First-principles data

When GdZn2SiGe in #123 is calculated with GGA-PBEsol, the enthalpy of formation is -0.42 eV atom⁻¹.

We ran RPA@r2SCAN on Cr2Nb2C3 in #12 and found that its enthalpy of formation is -0.43 eV atom⁻¹.

We ran SevenNet-0 (machine-learned potential) on gamma′-Ni3Al in Pm-3m and found that its enthalpy of formation is -0.44 eV atom⁻¹. Experimentally, it has a formation enthalpy of -150.8 kJ/mol, or -0.3907 eV/atom (α').

When Cd3SbBr3 in #6 is calculated with BLYP, the enthalpy of formation is -0.72 eV atom⁻¹.

When La2SnO2 in I4/mmm is calculated with r2SCAN meta-GGA, the enthalpy of formation is -2.75 eV atom⁻¹.

When Zn2Cd2SSe3 in #113 is calculated with DFT-LDA (remark: doubtful: it includes the strain energy of another functional's geometry), the enthalpy of formation is -0.58 eV atom⁻¹.

When La4SbTe3 in #65 is calculated with HSE06 hybrid DFT, the enthalpy of formation is -1.77 eV atom⁻¹.

When CuAu6In2 in #12 is calculated with GGA-PBEsol, the enthalpy of formation is -0.13 eV atom⁻¹.